Calculated properties

We ran DFT-PBEsol on Zn2Y2Cu2As3P in Cm (-1% biaxial strain in the (001) plane) and found that its energy relative to the unstrained cell is 1.005 meV/atom and its mean in-plane stress, positive in tension is -0.916 GPa. When intermetallic DyTi<sub>2</sub>Co<sub>2</sub> in I4/mmm (uniaxial ε_[100] = +1.5%, ε<sub>⊥</sub> = 0) is calculated with SevenNet-0 (machine-learned potential) (remark: doubtful: it relaxed to a cell whose proportions differ from the given one's by over 8%), the energy relative to the unstrained cell is 1.883 meV/atom and the uniaxial stress, positive in tension is 2.384 GPa. We ran DFT-PBEsol on intermetallic WRh in Pmma (-1.2% (010) biaxial strain) (remark: doubtful) and found that its energy relative to the unstrained cell is 9.189 meV/atom. When Cu<sub>3</sub>VS<sub>3</sub>Se in R3m (-0.75% uniaxial deformation along [11-20]) is calculated with PET-OMat-S (machine-learned potential), the energy relative to the unstrained cell is 0.211 meV/atom and the uniaxial stress, positive in tension is -0.434 GPa. We ran DFT-r2SCAN on Ga<sub>5</sub>PAs<sub>4</sub> in I-4m2 (-1.6% (001) biaxial strain) and found that its energy relative to the unstrained cell is 4.771 meV/atom and its mean in-plane stress, positive in tension is -2.196 GPa. When the magnesium indium aluminum selenide MgInAlSe<sub>4</sub> in I-4 (+1.5% (110) biaxial strain, out-of-plane dimension fixed) is calculated with DFT-PBEsol, the energy relative to the unstrained cell is 2.747 meV/atom and the mean in-plane stress, positive in tension is 1.067 GPa. When Sr<sub>4</sub>SiGeO<sub>8</sub> in F222 ([100], [001] shear strain component = +2.25%) is calculated with DFT-r2SCAN, the energy relative to the unstrained cell is 0.661 meV/atom and the shear stress is 0.606 GPa. When Cs<sub>2</sub>KRbAu<sub>4</sub>Se<sub>4</sub> in Imm2 (+2% uniaxial deformation along [100]) is calculated with DFT-r2SCAN, the energy relative to the unstrained cell is 1.466 meV/atom and the uniaxial stress, positive in tension is 0.659 GPa. When the zirconium sulfide ZrS<sub>3</sub> in P2<sub>1</sub>/m (-3.6% (001) biaxial strain, out-of-plane dimension fixed) is calculated with r²SCAN+D3(BJ), the energy relative to the unstrained cell is 29.93 meV/atom and the mean in-plane stress, positive in tension is -6.823 GPa. When wurtz-kesterite Cu<sub>2</sub>ZnSiS<sub>4</sub> (+0.75% (001) biaxial strain) is calculated with DFT-PBEsol, the energy relative to the unstrained cell is 0.993 meV/atom and the mean in-plane stress, positive in tension is 1.207 GPa. When intermetallic CuAuSn in I4/mmm (+0.5% (001) biaxial strain) is calculated with PET-OMAD-S (machine-learned potential), the energy relative to the unstrained cell is 0.371 meV/atom and the mean in-plane stress, positive in tension is 0.636 GPa. When In4GaP2Sb3 in R3m (+2.4% biaxial strain in the (0001) plane, other dimensions held) is calculated with DFT-PBEsol, the energy relative to the unstrained cell is 12.32 meV/atom and the mean in-plane stress, positive in tension is 2.630 GPa. We ran DFT-PBEsol on CaGe<sub>4</sub>O<sub>9</sub> in C2 (-1% (010) biaxial strain) and found that its energy relative to the unstrained cell is 1.594 meV/atom and its mean in-plane stress, positive in tension is -2.116 GPa. We ran PET-OMAD-S (machine-learned potential) on SnGeSSe in R3m (+4.5% (0001) biaxial strain) and found that its energy relative to the unstrained cell is 18.10 meV/atom and its mean in-plane stress, positive in tension is 2.733 GPa. We ran r²SCAN+SOC on the barium strontium molybdenum oxide BaSrMo<sub>2</sub>O<sub>8</sub> in Pm (+1.6% (100) biaxial strain, out-of-plane dimension fixed) and found that its energy relative to the unstrained cell is 2.771 meV/atom and its mean in-plane stress, positive in tension is 1.629 GPa. When ordered K₀.₂₅Rb₀.₇₅ClF in Amm2 ([001], [100] shear strain component = +3.6%) is calculated with DFT-PBEsol, the energy relative to the unstrained cell is 0.390 meV/atom and the shear stress is 0.148 GPa. We ran PET-OMat-S (machine-learned potential) on GaAl<sub>2</sub>B<sub>2</sub>N<sub>5</sub> in R3m (-2.25% (0001) biaxial strain) and found that its energy relative to the unstrained cell is 15.31 meV/atom and its mean in-plane stress, positive in tension is -12.51 GPa. When Bi<sub>3</sub>S<sub>3</sub>O<sub>2</sub> in I4/mmm (+2.4% (001) biaxial strain) is calculated with r²SCAN+D4, the energy relative to the unstrained cell is 14.22 meV/atom and the mean in-plane stress, positive in tension is 4.448 GPa. When the zirconium gallium antimonide Zr<sub>2</sub>GaSb<sub>3</sub> in P-4m2 ([100], [001] shear strain component = +2.4%) is calculated with SevenNet-0 (machine-learned potential), the energy relative to the unstrained cell is 0.412 meV/atom and the shear stress is 0.309 GPa. When Sr3Ti2SnO9 in P-3m1 (-3.6% uniaxial strain along [11-20]) is calculated with SevenNet-l3i5 (machine-learned potential), the energy relative to the unstrained cell is 12.46 meV/atom and the uniaxial stress, positive in tension is -8.738 GPa. When Pb<sub>2</sub>SnSSe<sub>2</sub> in P-3m1 (-1% (10-10) biaxial strain) is calculated with DFT-PBEsol, the energy relative to the unstrained cell is 1.470 meV/atom and the mean in-plane stress, positive in tension is -0.889 GPa. When the cesium titanium selenide Cs<sub>2</sub>TiSe<sub>3</sub> in Cmcm (-2% (010) biaxial strain) is calculated with DFT-r2SCAN, the energy relative to the unstrained cell is 4.079 meV/atom and the mean in-plane stress, positive in tension is -0.951 GPa. When LaBrI<sub>2</sub> in Cmcm (+3% (010) biaxial strain, out-of-plane dimension fixed) is calculated with r²SCAN+D3(BJ), the energy relative to the unstrained cell is 14.00 meV/atom and the mean in-plane stress, positive in tension is 1.870 GPa. When hexagonal perovskite BaNiO₃ ((101̄0)-plane biaxial strain: -1.5%) is calculated with DFT-PBEsol, the energy relative to the unstrained cell is 4.123 meV/atom and the mean in-plane stress, positive in tension is -3.504 GPa. When Sn<sub>3</sub>Pb<sub>3</sub>S<sub>2</sub>Se<sub>4</sub> in C2 (-0.5% (010) biaxial strain) is calculated with r²SCAN+SOC, the energy relative to the unstrained cell is 0.381 meV/atom and the mean in-plane stress, positive in tension is -0.460 GPa. When ferroelectric LiNbO3 in R3c (+1% biaxial strain in the (11-20) plane, other dimensions held) is calculated with DFT-r2SCAN, the energy relative to the unstrained cell is 1.871 meV/atom and the mean in-plane stress, positive in tension is 2.759 GPa. When the lanthanum silver oxide La<sub>2</sub>Ag<sub>2</sub>O<sub>5</sub> in C2/m (-3% (100) biaxial strain) is calculated with r²SCAN+D4 (remark: doubtful), the energy relative to the unstrained cell is 19.45 meV/atom. We ran DFT-r2SCAN on SnHgS2 in P3m1 (+1.5% uniaxial strain along [11-20], other dimensions held) (remark: doubtful: it relaxed to a cell whose proportions differ from the given one's by over 8%) and found that its energy relative to the unstrained cell is 1.547 meV/atom and its uniaxial stress, positive in tension is 1.159 GPa. When 2H-SnS<sub>2</sub> ([0001], [11-20] shear strain component = +3.6%) is calculated with rev-vdW-DF2, the energy relative to the unstrained cell is 0.960 meV/atom and the shear stress is 0.372 GPa. When In2O3 in Pbcn (+1.5% uniaxial strain along [010]) is calculated with r²SCAN+D4, the energy relative to the unstrained cell is 1.861 meV/atom and the uniaxial stress, positive in tension is 3.273 GPa. When the beryllium zinc telluride BeZn<sub>3</sub>Te<sub>4</sub> in P-43m (+1.5% (111) biaxial strain, out-of-plane dimension fixed) is calculated with PBEsol+D3(BJ), the energy relative to the unstrained cell is 4.912 meV/atom and the mean in-plane stress, positive in tension is 1.982 GPa. We ran DFT-PBEsol on Cs<sub>5</sub>H<sub>3</sub>F<sub>2</sub> in C2/m (+1.2% (001) biaxial strain) and found that its energy relative to the unstrained cell is 0.753 meV/atom and its mean in-plane stress, positive in tension is 0.346 GPa.